Simulation summary

r2SCAN+SOC predicts that MgSnSb2 (I-42d) has a valence-band spin-orbit splitting ΔSO of 0.65 eV, a valence-band spin-splitting energy of 1 meV, a spin-splitting parameter α of the valence band of 0.17 eV Å, a CB spin splitting of 1 meV and a conduction-band spin-splitting coefficient α of 0.25 eV Å.
r2SCAN predicts that BaNiAs (P2_13, No. 198) has an unscreened Drude ħω_p of 1.62 eV, a position of the lowest plasmon resonance of 11.93 eV, a solar energy absorption of an opaque layer of 56 %, a VLT (10 nm film) of 40 % and an absorptive part ε2 of the interband dielectric function averaged from 800 to 2500 nm of 18.
r2SCAN+rVV10 gives Cs2LiLuBi2 (Ibam) an effective electron mass in the c direction of 0.38 m0, a me* along a of 0.63 m0 and a me*[010] of 1.1 m0.
r2SCAN shifted to the HSE06 gap gives SrSiO3 (Pm-3m, No. 221) an E_onset (direct absorption, α = 10/μm) of 8.48 eV, an optical absorption coefficient for vertical transitions at a wavelength of 589 nm of 0.00 per μm and an ideal solar conversion efficiency of a 0.5 micron thick PV cell without phonon-assisted absorption of 0.0 %.
r2SCAN predicts that Y2NiRu (Fm-3m) has a L* of 73, a colour parameter a* of 3, a b* of 3 and a CIELAB chroma of 4.
r2SCAN predicts that Tm3FeSi3 (C2/m, No. 12) has a mean Bader charge on thulium atoms of 1.46 e, a mean Bader charge on iron atoms of -0.38 e and a mean Bader charge on silicon atoms of -1.34 e.
r2SCAN+rVV10 predicts that HgIn2SnI4 (C2/m, No. 12) has an atomic volume of 36.5 A^3/atom.
r2SCAN predicts that Ti4AlGeN2 (P-6m2) has a K0 of 175 GPa.